Simulation summary

* MgZn3Se4 (space group P-43m), La on Zn's site, an ordered alloy: DD-RSH-CAM closest lanthanum–selenium distance, charge state +1 2.83 Å, displacement of La from the lattice site in charge state +1 0.04 Å